With harmonic transition-state theory on RPBE//rev-vdW-DF2, we obtain for the elementary step SiBr$_2$Cl* + * → SiBr$_2$* + Cl* on C54-TiSi$_2$(111) with Si termination a log10 of the forward rate constant in s⁻¹ (200 °C) of 11.2, a log10 of the forward rate constant in s⁻¹ (300 °C) of 11.4, a log10 of the forward rate constant in s⁻¹ (400 °C) of 11.6 and a log10 of the backward rate constant in s⁻¹ (300 °C, per site at unit coverages) of 11.7.
With RPBE ΔSCF on r²SCAN+rVV10 geometries, we obtain for an F atom (bonded to Si; one of 2 alike) of intact adsorbed SiF2 on Ir(111) with one fcc-bound O atom per four top-layer Ir atoms (2×2 periodicity) (adsorbed at an areal density of 0.98/nm²) (remark: its lab check passed, but had no case like this; a bond of the surface opens) a core-level F 1s binding energy (from the Fermi level, calibrated to one measured line) of 684.79 eV.
Calculations on gaseous Al(OSiF(OSiH3)2)(CH3)2 with ωB97X-D3(BJ) yield a dipole moment of 2.79 D.
With rev-vdW-DF2, we obtain for the band of the rock of CH3 bonded to O (4 modes per cell) at the reacting site after the step O-H* + SiPh(OMe)3 → O-SiPh(OMe)2* + MeOH on amorphous SiO$_2$ surface carrying 4.1 × 10¹⁴ OH/cm² (A$_{cell}$ = 1.5 nm²) (remark: not checked against measurements; one small patch, and a learned potential made the glass; the product may have lower forms) an infrared intensity (per cell, field normal to the surface) of 29 km/mol.
With r²SCAN ΔSCF on r²SCAN+rVV10 geometries, we obtain for a Cl atom (bonded to Hf of the surface) of reacted HCl (split into Cl (on Hf) and H (on O)) on non-crystalline HfO$_2$ carrying 6.7 OH per nm² of surface (adsorbed at an areal density of 0.84/nm²) (remark: not checked against measurements; one small patch, and a learned potential made the glass; other products may be lower) a core-level Cl 2p3/2 binding-energy shift (relative to Cl bonded to H in gaseous HCl) of -4.42 eV, an initial-state part of the Cl 2p3/2 shift (relative to Cl bonded to H in gaseous HCl) of -2.09 eV and a final-state (screening) part of the Cl 2p3/2 shift (relative to Cl bonded to H in gaseous HCl) of -2.33 eV.
With r²SCAN, we obtain for Sm-substituted polar orthorhombic HfO$_2$ with Sm on 18.8% of cation sites and 4.69% of the O sites vacant to compensate it (unstressed, disorder represented by a single Hf$_{26}$Sm$_6$O$_{61}$ quasirandom cell) (remark: not checked against measurements; the polar phase is strongly distorted) a Hill bulk modulus of 201 GPa and a Hill shear modulus of 88 GPa.
With HSE06-D3(BJ)//r²SCAN+rVV10, we obtain for the reaction O-H* + WF6 → O-WF5* + HF on amorphous Al2O3 with 7.2 OH per nm² (1.11 nm² cell) (remark: not checked against measurements; one patch of a glass that a learned potential made; other bonds change too; the slab has a lower form) a reaction energy (from the separated reactants to the adsorbed products) of -1.16 eV, a reaction energy (from the separated reactants to the separated products) of -0.47 eV and a desorption energy of the gaseous product of 0.69 eV.
Calculations on Si-terminated fluorite NiSi2(111) roughened by a half-monolayer strip of its own atoms between two straight steps (cut with its top layer 0.78 Å above the next (Ni) layer, steps about 13.2 Å apart, 100 Å² surface cell) with PBEsol + Boltzmann transport (remark: the same calculation in r2SCAN missed its lab check on pure metals) yield a diffuseness 1 - p of electron scattering (share of drift momentum lost, 0 if specular) of 0.558, an added resistivity times thickness per surface of a thick film (averaged over current directions) of 15.82 μΩ cm nm, an added resistivity times thickness per surface of a thick film (current along [10-1], parallel to the steps) of 13.01 μΩ cm nm and an added resistivity times thickness per surface of a thick film (current along [1-21], across the steps) of 18.64 μΩ cm nm.